First-principles data

Crystal & Symmetry & System & Theory & Remark & Workfunction [eV] \\
\hline
ordered Hf$_{0.5}$Zr$_{0.5}$TaSi & - & (100) film, approximately 8 Å thick, with V on the outermost Ta sites & DFT (r2SCAN) & - & 4.17 \\
ordered SrMg$_{0.5}$Zn$_{0.5}$(11$\bar{2}$0) surface & R3m & 9.5 Å thick film & r2SCAN+SOC & - & 2.91 \\
HfRhCuZn(110) surface & F$\bar{4}$3m & 8.7 Å thick film & DFT (r2SCAN) & - & 4.43 \\
Rb2PtTe2 & Immm & (100) surface, 10.0 Å film & BEEF-vdW & doubtful & 3.54 \\
PdAuAl4 & P4/mmm & (101) surface, 13.7 Å film & hybrid DFT (HSE06) & - & 4.35 \\
MgAu$_{3}$Zn$_{4}$(010) surface & C2/m & 9.1 Å thick film & DFT (r2SCAN) & - & 4.19 \\
Pd5AuAl6 & P2/m & (001) surface, 6.5 Å film & HSEsol & - & 4.82 \\
RhAl$_{2}$(10$\bar{1}$0) surface & P$\bar{6}$2m & 6.1 Å thick film & hybrid DFT (HSE06) & - & 4.66 \\
TiTaMn(100) surface & I4mm & 10.6 Å thick film & DFT (PBEsol) & - & 3.86 \\
SrNiSi2 & R3m & (11-20) surface, 7.8 Å film & DFT (r2SCAN) & - & 3.34 \\
Mg$_{2}$Tl(10$\bar{1}$0) surface & P$\bar{6}$2m & 21.1 Å thick film & hybrid DFT (HSE06) & - & 3.84 \\
Ga$_{2}$AsBi(110) surface & I$\bar{4}$2d & 6.4 Å thick film & DFT (PBEsol) & doubtful & 4.59 \\
Y4AgZn & P4/mmm & (101) surface, 10.2 Å film & HISS & - & 2.97 \\
PtSe4 & P21/c & sheet, 2 layers & TM & - & 4.92 \\
Zr$_{5}$Cu$_{2}$Al(100) surface & I4/mmm & 4.3 Å thick film & HSEsol & - & 3.53 \\
PtZnIn(110) surface & F$\bar{4}$3m & 4.3 Å thick film & DFT (r2SCAN) & - & 4.48 \\
MgPd$_{4}$Sn$_{2}$(0001) surface & R$\bar{3}$m & 14.5 Å thick film & optB88-vdW & - & 4.59 \\
Mg$_{4}$PdZn$_{2}$(0001) surface & R$\bar{3}$m & 7.2 Å thick film & BEEF-vdW & - & 3.64 \\
BaSbAs(010) surface & P2$_{1}$/m & 6.4 Å thick film & DFT (r2SCAN) & - & 3.36 \\
TaSn$_{2}$(11$\bar{2}$0) surface & P6$_{2}$22 & 11.6 Å thick film & DFT (r2SCAN) & - & 4.22 \\
Pd$_{4}$Cu$_{5}$(110) surface & I4/mmm & 5.7 Å thick film & hybrid DFT (HSE06) & - & 4.51 \\
InSn$_{3}$(0001) surface & P6$_{3}$/mmc & 5.5 Å thick film & DFT (PBEsol) & - & 4.28 \\
IrGaGe$_{2}$(110) surface & Cmcm & 3.6 Å thick film & DFT (r2SCAN) & - & 4.48 \\
TaMo$_{2}$N$_{3}$(10$\bar{1}$0) surface & P$\bar{3}$1m & 12.9 Å thick film & DFT (PBEsol) & - & 3.87 \\